Simulation summary

According to DFT (r2SCAN), Au3 Sb4 Tb3 in #220 (300 K) has a 100 × F_cubic/F_harmonic at classical thermal displacements of 20, a percent 4-phonon contribution to τ⁻¹ of heat-carrying phonons of 5 and a coherences' conductivity κC as a percentage of total lattice thermal conductivity of 9.

At the HSE06 + SOC level, Al1 Cu2 Ga1 Se4 in #82 shows an undoped Seebeck coefficient α at 900 K (scattering rate ∝ DOS) of -964 μV K⁻¹.

According to DFT (r2SCAN), Ru3 Sb2 Zr2 in #160 (remark: signs depend on the cell's orientation) has a r33^ion of -1.02 pm/V, a r51^ion of 0.58 pm/V, a r22^ion of 0.44 pm/V and a r13^ion of 0.30 pm/V.

According to r2SCAN + SOC, free carriers (electrons) in Cu2 Hf1 S2 Se1 in #12 (remark: The undoped crystal's own electrons and holes change the coefficient by 10 μV/K or more up to 10¹⁸ per cm³ at 900 K, and the second set's often at heavier doping and lower temperature too. Those values hang on the gap, and on giving electrons and holes the same relaxation time. r2SCAN usually makes a gap too narrow. HSE06 gives these bands a gap of 1.48 eV) has a S (600 K, doping 1e+18 cm⁻³) of -603 μV K⁻¹, a S (600 K, doping 1e+19 cm⁻³) of -406 μV K⁻¹, a S (600 K, doping 1e+20 cm⁻³) of -216 μV K⁻¹ and a S (600 K, doping 1e+21 cm⁻³) of -45 μV K⁻¹.

At the r2SCAN and r2SCAN+rVV10 level, C4H6FN3Zn in I-42d shows a low-frequency dielectric constant of 4.2.

At the DFT (r2SCAN) level, Cu1 P2 Y1 in #129 (remark: In frozen waves, with the same functional and other k-points, the mode nearest to the one at 170i cm⁻¹ lies at 191i, so that frequency is doubtful) shows a Δa/a0 in percent at a ΔV/V0 of 1% of 0.32 and a percentage lattice strain Δc/c at 1% volume dilatation of 0.36.

At the r2SCAN+rVV10 and r2SCAN level, F5 V1 in #62 shows a vibrational frequency with the highest IR intensity of 766 cm^-1, a band strength A of the most intense IR absorption of 470 km/mol, a total infrared intensity of 2420 km/mol and a highest polar LO phonon frequency of 851 cm^-1.

At the DFT (r2SCAN) level, RbAlSiO4 in Pna21 shows a highest lattice vibrational frequency of 1170 cm^-1, a frequency of the uppermost LO branch as q → 0 of 1170 cm^-1, a ⟨ωph⟩ of 451 cm^-1, a θD (from mean phonon frequency) of 866 K, a maximum phonon gap width Δω_max of 185 cm^-1 and a zero-point energy of 83.9 meV/atom.

According to HSE06 + SOC, hole carriers in Ba1 Li2 Si1 in #59 has a S (600 K, doping 1e+18 cm⁻³) of 21 μV K⁻¹, a S (600 K, doping 1e+19 cm⁻³) of 26 μV K⁻¹, a S (600 K, doping 1e+20 cm⁻³) of 62 μV K⁻¹ and a S (600 K, doping 1e+21 cm⁻³) of 30 μV K⁻¹.

According to hybrid DFT (HSE06), beta-HgCrO4 has an optical permittivity ε_opt of 4.20, a refractive index n of 2.05, a n_max − n_min of 0.174, a below-gap reflectance of 0.118 and an electronic polarizability volume of 11.1 Å³ per formula unit.

According to DFT (r2SCAN), In3 Ni2 in #164 (300 K) has a 100 × F_cubic/F_harmonic at classical thermal displacements of 19, a percent 4-phonon contribution to τ⁻¹ of heat-carrying phonons of 7 and a coherences' conductivity κC as a percentage of total lattice thermal conductivity of 5.

At the DFT (r2SCAN) level, Hf5Te4 in I4/m (remark: without LO-TO splitting) shows a highest-frequency Γ mode without LO–TO splitting of 178 cm^-1.

At the r2SCAN+U level, CsVMo2O8 in P-3m1 shows a nearest-neighbour bond length d(Mo–O) of 1.72 angstrom, a nearest-neighbour bond length d(V–O) of 1.98 angstrom and a nearest-neighbour bond length d(Cs–O) of 3.28 angstrom.

According to r2SCAN+rVV10, In2Te5 in I4/m has an average In vibrational frequency ωav of 112 cm^-1 and an average Te vibrational frequency ωav of 95 cm^-1.

At the DFT (r2SCAN) level, Au1 Cs1 K2 O2 in #62 shows an average Cs vibrational frequency ωav of 64 cm^-1, an average K vibrational frequency ωav of 128 cm^-1, an average Au vibrational frequency ωav of 87 cm^-1 and an average O vibrational frequency ωav of 316 cm^-1.

According to DFT (r2SCAN), Cr2 H6 In3 O14 Rb1 in #166 has an enthalpy of formation of -1.63 eV atom⁻¹.

At the r2SCAN+rVV10 level, Ba3 Bi1 La1 S6 in #167 shows an average Ba vibrational frequency ωav of 83 cm^-1, an average La vibrational frequency ωav of 111 cm^-1, an average Bi vibrational frequency ωav of 91 cm^-1 and an average S vibrational frequency ωav of 188 cm^-1.

At the r2SCAN+rVV10 level, Cu2HgSnTe2S2 in C2 (at 300 K) shows a cutoff frequency for 50% of the phonon heat transport of 22 cm^-1 and a cutoff frequency for 90% of the phonon heat transport of 72 cm^-1.

At the DFT (r2SCAN) level, La1 O4 V1 in #88 (300 K) shows a lattice contribution to the thermal conductivity along a within one grain of size 100 nm of 4.1 W/mK, a single-grain lattice thermal conductivity κl (b axis, 100 nm grain) of 4.1 W/mK and a c-axis κph within one 100 nm crystallite of 3.0 W/mK.

According to DFT (r2SCAN), Cr1 Ga1 S3 in #62 (600 K) has a phonon thermal conductivity (κph) of 8.1 W/mK, a lattice thermal conductivity without isotope scattering of 8.1 W/mK, a lattice thermal conductivity of a polycrystal with 100 nm grains of 4.8 W/mK, a lattice heat diffusivity of 4.2 mm²/s, a volumetric specific heat at constant volume of 1.92 MJ/(m³ K) and a heat-capacity-weighted mean anharmonic linewidth relative to frequency (%) of 1.3.

According to HSE06 + SOC, Hf2Ru3Sb2 in R3m has a number density of carriers of each sign without doping at 600 K of 1.1e+16 cm^-3 and a number density of carriers of each sign without doping at 900 K of 6.6e+17 cm^-3.

According to r2SCAN+U and HSE06, FeGeSbO6 in P-31c has a low-frequency dielectric constant of 16.6.

At the hybrid DFT (HSE06) level, beta-PrZnPO shows an optical permittivity ε_opt of 7.34, a refractive index n of 2.71, a n_max − n_min of 0.160, a below-gap reflectance of 0.212 and an electronic polarizability volume of 11.8 Å³ per formula unit.

At the DFT (r2SCAN) level, Cu1 Ge1 Se7 Y3 in #173 shows a root-mean-square displacement of Y along one axis at 298 K of 0.103 angstrom, a root-mean-square displacement of Cu along one axis at 298 K of 0.130 angstrom, a root-mean-square displacement of Ge along one axis at 298 K of 0.090 angstrom and a root-mean-square displacement of Se along one axis at 298 K of 0.096 angstrom.

At the DFT (r2SCAN) level, cubic ZrOS shows a largest longitudinal component of the piezoelectric stress tensor in any direction of 0.66 C/m², a maximum longitudinal piezoelectric strain constant of 5.4 pC/N, a maximum shear piezoelectric charge constant of 9.4 pC/N, an absolute hydrostatic piezoelectric constant dh of 0.0 pC/N, a maximum longitudinal piezoelectric voltage coefficient of 34.9 mV m/N and a largest squared thickness coupling factor of 1.3 %.

At the r2SCAN + SOC level, hole carriers in Ge1 P7 in #14 (remark: The undoped crystal's own electrons and holes change the coefficient by 10 μV/K or more up to 10¹⁹ per cm³ at 900 K, and the second set's often at heavier doping and lower temperature too. Those values hang on the gap, and on giving electrons and holes the same relaxation time. r2SCAN usually makes a gap too narrow. HSE06 gives these bands a gap of 1.12 eV) shows a S (300 K, doping 1e+18 cm⁻³) of 452 μV K⁻¹, a S (300 K, doping 1e+19 cm⁻³) of 257 μV K⁻¹, a S (300 K, doping 1e+20 cm⁻³) of 94 μV K⁻¹ and a S (300 K, doping 1e+21 cm⁻³) of 22 μV K⁻¹.

According to HSE06 + SOC, hole carriers in Be1 Cd1 Se2 in #8 has a S (600 K, doping 1e+18 cm⁻³) of 564 μV K⁻¹, a S (600 K, doping 1e+19 cm⁻³) of 368 μV K⁻¹, a S (600 K, doping 1e+20 cm⁻³) of 189 μV K⁻¹ and a S (600 K, doping 1e+21 cm⁻³) of 68 μV K⁻¹.

According to DFT (r2SCAN), Al1 Cr1 O6 Rh1 in #102 (300 K) has a 100 × F_cubic/F_harmonic at classical thermal displacements of 13, a percent 4-phonon contribution to τ⁻¹ of heat-carrying phonons of 3 and a coherences' conductivity κC as a percentage of total lattice thermal conductivity of 2.

According to DFT (r2SCAN), La2 N2 S1 in #15 has a Fröhlich coupling constant α for electrons of 1.03, a polaron binding energy E_pol (electron) of 44 meV, an e⁻ polaron eff. mass of 0.59 m_0, a hole Fröhlich parameter αh of 1.45, a polaronic binding energy of a hole of 63 meV and a m_pol (holes) of 1.1 m_0.

According to DFT (r2SCAN), BaSrF4 in I41/amd has a root-mean-square displacement of Ba along one axis at 298 K of 0.087 angstrom, a root-mean-square displacement of Sr along one axis at 298 K of 0.087 angstrom and a root-mean-square displacement of F along one axis at 298 K of 0.108 angstrom.

At the DFT (r2SCAN) level, BaGe2 in Pnma shows a Fröhlich coupling constant α for electrons of 0.635, a polaron binding energy E_pol (electron) of 9.3 meV, an e⁻ polaron eff. mass of 0.41 m_0, a hole Fröhlich parameter αh of 0.689, a polaronic binding energy of a hole of 10 meV and a m_pol (holes) of 0.49 m_0.

At the DFT (r2SCAN) level, Rh1 Sn1 Ta1 in #216 (600 K) shows a 50% quantile of the κL-weighted phonon frequency distribution for a 100 nm grain size of 89 cm^-1 and a 90% quantile of the κL-weighted phonon frequency distribution for a 100 nm grain size of 158 cm^-1.